Task: estimate the HSE06 on r2SCAN+rVV10 geometries result for layered hexagonal AlN alloyed with Nd (33.3% of the cation sublattice), flat layers imposed (zero external stress, random alloy modelled by one Al₃₂Nd₁₆N₄₈ SQS) (remark: not checked against measurements; 4f levels left out).
Answer: highest filled level relative to the wurtzite phase's (aligned at the anions) 0.54 eV and lowest empty level relative to the wurtzite phase's (aligned at the anions) -0.52 eV

Task: estimate the HSE06 on r2SCAN+rVV10 geometries result for layered hexagonal Al₀.₆₇Sc₀.₃₃N alloyed with La (2.08% of the cation sublattice), flat layers imposed (zero external stress, random alloy modelled by one Al₃₁Sc₁₆LaN₄₈ SQS) (remark: not checked against measurements).
Answer: highest filled level relative to the wurtzite phase's (aligned at the anions) 1.25 eV and lowest empty level relative to the wurtzite phase's (aligned at the anions) -0.67 eV

Q: What does HSE06 on r2SCAN+rVV10 geometries give for zinc-blende-type AlN alloyed with Mg and Ta at cation fractions of 16.7% and 8.33%, respectively (zero external stress, random alloy modelled by one Al₃₆Mg₈Ta₄N₄₈ SQS) (remark: not checked against measurements)?
A: The highest filled level relative to the wurtzite phase's (aligned at the anions) is 0.53 eV and the lowest empty level relative to the wurtzite phase's (aligned at the anions) is -0.89 eV.

Task: estimate the HSE06 on r2SCAN+rVV10 geometries result for sphalerite-structure Al₀.₆₇Sc₀.₃₃N:Lu (8.33 at.% of cations) (zero external stress, random alloy modelled by one Al₂₈Sc₁₆Lu₄N₄₈ SQS) (remark: not checked against measurements).
Answer: highest filled level relative to the wurtzite phase's (aligned at the anions) -0.08 eV and lowest empty level relative to the wurtzite phase's (aligned at the anions) -0.73 eV